w-AlN, Li atom occupying an Al lattice site neighboring an interstitial H atom, charge 0, spin 1/2, about Cs symmetry / PBEsol on HSE06 geometries / sum of Al atomic spin populations: 0.02 electrons / sum of H atomic spin populations: 0.00 electrons / sum of Li atomic spin populations: 0.03 electrons / sum of N atomic spin populations: 0.94 electrons
alpha-Al2O3 (space group R-3c), N on O's site next to interstitial Cu, charge +3, spin 3/2, about C1 symmetry / PBEsol on HSE06 geometries / sum of Al atomic spin populations: 0.05 electrons / sum of Cu atomic spin populations: 0.84 electrons / sum of N atomic spin populations: 0.93 electrons / sum of O atomic spin populations: 1.18 electrons